{"compound": "elemental silicon", "system": "aluminum-indium pair (Al_Si–In_Si), charge -1, spin 1/2, about C3v symmetry, nucleus: Si with 4 Si at 2.35 to 2.36 Å, 5.81 Å from the atom with the most spin, mean of 3 alike", "method": "HSE06", "remark": "the isotropic part lacks core polarization", "smallest-magnitude principal value of the ²⁹Si hyperfine tensor [MHz]": -7.32, "median-magnitude eigenvalue of A(²⁹Si) [MHz]": -7.60, "largest-magnitude principal value of the ²⁹Si hyperfine tensor [MHz]": -12.2}
{"compound": "4H-carborundum", "system": "germanium-hydrogen pair (Ge_Si–H_i), 4H polytype, charge 0, spin 1/2, on the quasi-cubic site of Si, about Cs symmetry, nucleus: Si with 4 C at 1.87 to 1.89 Å, 3.97 Å from the atom with the most spin, mean of 2 alike", "method": "HSE06", "remark": "this charge is never the stable one; the isotropic part lacks core polarization", "smallest-magnitude principal value of the ²⁹Si hyperfine tensor [MHz]": -26.5, "median-magnitude eigenvalue of A(²⁹Si) [MHz]": -26.7, "largest-magnitude principal value of the ²⁹Si hyperfine tensor [MHz]": -36.0}
{"compound": "alpha-quartz SiO2", "space_group": "P3221", "system": "F on O's site next to a vacancy of O, charge 0, spin 1/2, about C1 symmetry, nucleus: Si with 2 O at 1.65 Å and 1 Si at 2.40 Å, part of the defect and with the most spin", "method": "HSE06", "remark": "the isotropic part lacks core polarization", "smallest-magnitude principal value of the ²⁹Si hyperfine tensor [MHz]": -538, "median-magnitude eigenvalue of A(²⁹Si) [MHz]": -543, "largest-magnitude principal value of the ²⁹Si hyperfine tensor [MHz]": -744}
{"compound": "β-trisilicon tetranitride", "space_group": "P63/m", "system": "vacancy-hydrogen pair (Va_N–H_i), charge -1, spin 1/2, on the N site with 3 Si at a mean 1.74 Å, about C1 symmetry, nucleus: Si with 4 N at 1.73 to 1.74 Å, 3.08 Å from the atom with the most spin", "method": "HSE06", "remark": "this charge is never the stable one; the isotropic part lacks core polarization", "smallest-magnitude principal value of the ²⁹Si hyperfine tensor [MHz]": -45.8, "median-magnitude eigenvalue of A(²⁹Si) [MHz]": -46.0, "largest-magnitude principal value of the ²⁹Si hyperfine tensor [MHz]": -54.7}
{"compound": "disilicon dinitride oxide", "space_group": "Cmc21", "system": "oxygen divacancy (Va_O–Va_O), charge -1, spin 1/2, about Cs symmetry, nucleus: Si with 1 O at 1.64 Å and 3 N at 1.72 to 1.74 Å, 3.07 Å from the atom with the most spin, mean of 2 alike", "method": "HSE06", "remark": "the isotropic part lacks core polarization", "smallest-magnitude principal value of the ²⁹Si hyperfine tensor [MHz]": -14.8, "median-magnitude eigenvalue of A(²⁹Si) [MHz]": -14.9, "largest-magnitude principal value of the ²⁹Si hyperfine tensor [MHz]": -16.8}
{"compound": "ordered Hf0.5Zr0.5O2", "space_group": "Pc", "system": "silicon incorporated on the hafnium sublattice, polar orthorhombic phase, Hf and Zr in alternate (001) planes, charge +1, spin 1/2, about C1 symmetry, nucleus: Si with 4 O at 1.62 to 1.70 Å and 1 Zr at 2.94 Å, part of the defect, 3.3 Å from the atom with the most spin", "method": "HSE06", "remark": "the isotropic part lacks core polarization", "smallest-magnitude principal value of the ²⁹Si hyperfine tensor [MHz]": -0.14, "median-magnitude eigenvalue of A(²⁹Si) [MHz]": 0.88, "largest-magnitude principal value of the ²⁹Si hyperfine tensor [MHz]": 0.95}
{"compound": "zinc-blende SiGe", "space_group": "F-43m", "system": "interstitial B, an ordered alloy, charge 0, spin 1/2, about Cs symmetry, nucleus: Si with 1 B at 1.96 Å and 3 Ge at 2.38 to 2.47 Å, 2.92 Å from the atom with the most spin", "method": "HSE06", "remark": "this charge is never the stable one; the isotropic part lacks core polarization", "smallest-magnitude principal value of the ²⁹Si hyperfine tensor [MHz]": -59.4, "median-magnitude eigenvalue of A(²⁹Si) [MHz]": -59.9, "largest-magnitude principal value of the ²⁹Si hyperfine tensor [MHz]": -61.4}